Computed values

According to r2SCAN+rVV10//rev-vdW-DF2, N$_2$O on Mo(110) in the presence of preadsorbed EtCp (2.3 ligands/nm²) (A = 1.75 nm²) (remark: the same calculation in rev-vdW-DF2 missed its lab check on clean surfaces; an adsorbed state may be short-lived; it may split as it lands) has an E$_{ad}$ (negative = bound) of -3.45 eV.
At the HSE level, Au incorporated on the Ga sublattice in zinc-blende gallium monophosphide (charge -1, spin 1/2, about Cs symmetry, nucleus: P with 4 Ga at 2.36 to 2.38 Å, 3.85 Å from the atom with the most spin, mean of 2 alike) (remark: the isotropic part lacks core polarization) shows a ³¹P Fermi contact hyperfine constant of 37.9 MHz and an anisotropic part of the ³¹P hyperfine tensor, (A∥ − a$_{iso}$)/2 of 12.8 MHz.
At the r2SCAN+rVV10 level, an isolated slab with 6 metal-atom layers built from bulk P21/c ZrO$_2$ in the (111) orientation (clean surfaces, 2 Y substituting for Zr and 1 O vacancy per 49 Å² cell, dopants in the subsurface (second) cation layer) (remark: not checked against measurements) shows a ⟨ECoN⟩ of Y of 6.6, a mean distance from Y to its bonded neighbours of 2.298 Å, a mean net atomic charge of Y from Bader analysis of 2.25 e, a shortest Y–Y distance of 3.54 Å, a distance from the O vacancy to the nearest Y atom of 3.55 Å and a bond-vector change averaged over bonds far from the dopants of 0.05 Å.
According to PBE0-D3(BJ)/SMD//B3LYP-D4, the reaction of the TiO$_2$ model cluster Ti(OH)$_3$-OTi(OH)$_3$ with HF$_2$⁻ and NH$_4$⁺ in water that breaks the Ti–O bond (route starting with metal binding of the new group, in 1 M pre-associated etchant with 3 extra explicit solvent waters) (remark: this method missed its lab check; B3LYP-D4 and ωB97M-V disagree, so the saddle may be misplaced; the metal has fewer neighbors than in many solids, so may react far more easily than its film; the metal may hold too few waters; ωB97M-V's barriers on metals are below measured ones; forms with a further bridge, which can be much lower, were left out) has an effective activation Gibbs energy at 25 °C (maximum rise above the lowest preceding minimum, reactants included) of 42.8 kJ/mol and a common logarithm of the transition-state theory (TST) rate per bond per second with 1 molar pre-associated etchant at 25 °C of 5.3.